Crystal, Symmetry, Method, Result
CsRbHfO3, "Cmcm, #63", r²SCAN, calculated band gap 4.0 eV
AlCm3S6, "Cmc21, #36", r²SCAN, field gradient Vzz (Al) -0.79 ×10²¹ V/m²; field gradient's asymmetry (Al) 0.81; quadrupole coupling size (Al) 2.81 MHz; highest NQR line (Al) 0.767 MHz
Nb14RhSn, "Cmmm, #65", r²SCAN, field gradient Vzz (Rh) 1.30 ×10²¹ V/m²; field gradient's asymmetry (Rh) 0.21; field gradient Vzz (Sn) -3.82 ×10²¹ V/m²; field gradient's asymmetry (Sn) 0.81
Ag2CuMnF8, "C2, #5", r²SCAN+U, "electrons per atom (filled shells, Ag 4d) 9.6; band centre from the Fermi level (filled shells, Ag 4d) -1.87 eV; electrons per atom (filled shells, Cu 3d) 9.1; band centre from the Fermi level (filled shells, Cu 3d) -3.80 eV; electrons per atom (filled shells, Mn 3d) 4.8; band centre from the Fermi level (filled shells, Mn 3d) -3.91 eV"
Rh5Sn2Ge, "Pbam, #55", r²SCAN, reflectance (450 nm) 52 %; reflectance (550 nm) 58 %; reflectance (633 nm) 60 %; reflectance (650 nm) 61 %
SrPdZnSn2, P4/nmm, r²SCAN, volume 24 Å³ per atom
Ti2V2C3, "C2/m, #12", r²SCAN, interband ε2 (0.5 eV) 42; interband ε2 (0.75 eV) 39; interband ε2 (1 eV) 31; interband ε2 (1.25 eV) 28; interband ε2 (1.5 eV) 25; interband ε2 (2 eV) 18
Li2O, "P42/mnm, #136", r²SCAN, nearest neighbours (Li–O) 1.89 Å
Ba2FeMoO6, "Immm, #71", r²SCAN+U, electron density of states mass 1.6 m_e; effective density of conduction states at 300 K 5.2e+19 per cm³; distance to the next conduction band of its spin 0.38 eV; hole mass 3.4 m_e; hole density of states mass 5.3 m_e; effective density of valence states at 300 K 3.1e+20 per cm³
CeHg2F8, "I-42m, #121", r²SCAN shifted to the HSE06 gap, onset of direct absorption at 1 per μm 3.73 eV; calculated onset above band gap 0.05 eV; onset of direct absorption at 10 per μm 3.92 eV; direct absorption at 589 nm 0.00 per μm; efficiency of an ideal solar cell 0.5 μm thick by direct absorption 0.5 %
LaMgAu4Al2, "R-3m, #166", r²SCAN, states at Fermi level with spin-orbit coupling 0.40 per eV per atom
SrLaS2F, "P4/nmm, #129", r²SCAN shifted to the HSE06 gap, refractive index at long wavelengths 2.18; electronic permittivity 4.75; refractive index at 589 nm 2.27; birefringence at long wavelengths 0.094; birefringence at 589 nm 0.131; onset of direct absorption at 1 per μm 2.87 eV